First-principles data

We ran r2SCAN on Nb₄GaSnC₂ (space group P6̄m2, No. 187) and found that its colour CIELAB (L*) is 75, its colour CIELAB (a*) is 1, its colour CIELAB (b*) is -2 and its colour CIELAB (C*) is 2.
We ran r2SCAN shifted to the HSE06 gap on CsBa₂Ni₂H₁₁ (space group I4/mmm, No. 139) and found that its refractive index at 589 nm (across c) is 2.39 and its refractive index at 589 nm (along c) is 3.07.